Computed values

Within py-sc-fermi, on r2SCAN's energies with HSE06's band edges, BaSr2Ti2O7 (I4/mmm) (put: La, on: Sr, density: saturated, kelvin: 300, level: hse06-edges) (remark: for the dopant alone) is found to have a log10 of the free electrons per cm³ at 300 K of 20.8 and a Fermi level at 300 K, below the conduction-band bottom of -0.16 eV.

Within py-sc-fermi, on r2SCAN's energies with HSE06's band edges, orthorhombic Bi2W2O9 (Pbcn, No. 60) (put: donor, on: anion, density: saturated, kelvin: 300, level: hse06-edges) is found to have a log10 of the free electrons per cm³ at 300 K of 5.9, a log10 of the dissolved donor atoms per cm³ of 20.6 and a Fermi level at 300 K, below the conduction-band bottom of 0.86 eV.